HSE06 run on orthorhombic Mg2GeO4 (space group Pnma, no. 62) finished: calculated smallest valence-to-conduction band separation at the same k-point = 5.45 eV [observed: Mg2GeO4 (spinel, Fd-3m): optical gap = 5.1 eV (film, spectroscopic ellipsometry)]
r²SCAN+rVV10 run on trigonal MnCu4Te4 (space group P-3m1, no. 164) finished: calculated bandgap = 0.00 eV
HSE06 run on trigonal Zn2SrP2 (space group P-3m1, no. 164) finished: valence band complexity factor Nv*K* from HSE06 = 1.2, HSE06 hole effective mass along the lightest direction = 0.35 m_0, HSE06-calculated hole mass mh along the highest-mass direction = 0.70 m_0, smallest HSE06 direct gap between the top two valence bands near the band edge = 0.04 eV, assured valence-band Fermi surface complexity factor Nv*K* from HSE06 = 1.2, assured hole density-of-states effective mass (HSE06) = 0.48 m_0
r²SCAN run on Zn4Al (space group R-3m), (0001) surface (remark: on (0001), next to Zn) finished: dissociation barrier of adsorbed CO2 (r2SCAN) = 1.31 eV, r2SCAN CO2(g) dissociative chemisorption barrier = 1.236 eV, final-state energy for CO2 dissociation onto adjacent sites (r2SCAN) = 0.50 eV, ETS(CO2 dissociation, r²SCAN) = 1.24 eV
RPA, on RPBE's structures run on orthorhombic RuHoGe(010) slab (space group Pnma, no. 62) finished: RPA adsorption energy of H = -0.76 eV
r²SCAN+rVV10 run on monoclinic CaGa(HPO4)(PO4)·2H2O(001) slab (space group P21, no. 4) finished: valence band maximum below the vacuum level = 7.41 eV
r²SCAN+rVV10 run on orthorhombic Y4SiC2(023) slab (space group Cmcm, no. 63) finished: surface energy σ = 1.40 J m⁻²
HSE06 run on orthorhombic InO (space group Pbca, no. 61) finished: calculated Eg (with SOC) = 1.68 eV, E_compound − E_competing phases = 72 meV per atom